Computed values

* K<sub>4</sub>ZnSeS<sub>2</sub> [P-1], (010) slab: DFT (r2SCAN) surface formation energy 0.23 J/m2
* CdIn [R-3m], (02-21) slab: r²SCAN+rVV10 surface formation energy 0.65 J/m2
* HgZnTe<sub>2</sub> [I-42d], (100) slab: r²SCAN+rVV10 surface formation energy 0.39 J/m2
* dirubidium peroxide (Rb<sub>2</sub>O<sub>2</sub>) [Immm], (011) slab: DFT (r2SCAN) surface formation energy 0.17 J/m2
* sodium bismuth disulfide (NaBiS<sub>2</sub>) [R-3m], (10-14) slab: DFT (r2SCAN) surface formation energy 0.28 J/m2
* NiMn<sub>3</sub>N<sub>4</sub> [Pm-3m], (100) slab: DFT (r2SCAN) surface formation energy 0.98 J/m2
* MgAl<sub>3</sub>SiP<sub>5</sub> [C222], (011) slab: r²SCAN+rVV10 surface formation energy 1.06 J/m2
* Mg<sub>2</sub>CdCl<sub>6</sub> [P-31m], (0001) slab: r²SCAN+rVV10 surface formation energy 0.10 J/m2
* Zn2Al2SnAs4Se [I-4m2], (103) surface: DFT (r2SCAN) (remark: may be polar) surface formation energy 0.66 J/m2
* thallium indium sulfide (TlInS<sub>2</sub>) [R-3m], (10-14) slab: DFT (r2SCAN) surface formation energy 0.27 J/m2
* tricobalt phosphide (Co<sub>3</sub>P) [P4/nmm], (101) slab: DFT (r2SCAN) surface formation energy 2.18 J/m2
* KNaAl<sub>2</sub>Sb<sub>8</sub> [P2<sub>1</sub>/m], (001) slab: r²SCAN+rVV10 surface formation energy 0.46 J/m2
* PbGe3O8 [Cmmm], (332) surface: DFT (r2SCAN) surface formation energy 0.91 J/m2
* SrCu<sub>2</sub>S<sub>2</sub> [P-3m1], (01-13) slab: DFT (r2SCAN) surface formation energy 0.45 J/m2
* BeZnSnGeAs4 [I-4], (102) surface: DFT (r2SCAN) surface formation energy 0.81 J/m2
* TaW6 [R-3m], (10-14) surface: r²SCAN+D4 surface formation energy 4.03 J/m2
* Cs<sub>2</sub>Rb<sub>8</sub>Cr<sub>11</sub>Te<sub>16</sub> [Cm], (021) slab: DFT (r2SCAN) surface formation energy 0.18 J/m2
* TiW<sub>3</sub> [R-3m], (01-15) slab: DFT (r2SCAN) surface formation energy 3.28 J/m2
* SrAg4Au [P-6m2], (11-20) surface: DFT (r2SCAN) surface formation energy 0.86 J/m2
* ZnFeS2 [P-4m2], (100) surface: DFT (r2SCAN) surface formation energy 0.51 J/m2
* SrMg<sub>2</sub>Si<sub>2</sub> [I4/mmm], (112) slab: DFT (r2SCAN) surface formation energy 0.83 J/m2
* ScMnCo<sub>4</sub>Al<sub>2</sub> [R-3m], (11-20) slab: DFT (r2SCAN) surface formation energy 2.11 J/m2
* CsCuGeSe<sub>3</sub> [P42<sub>1</sub>2], (100) slab: DFT (r2SCAN) surface formation energy 0.13 J/m2
* Pt<sub>5</sub>AgP [P4/mmm], (112) slab: r²SCAN+rVV10 surface formation energy 1.75 J/m2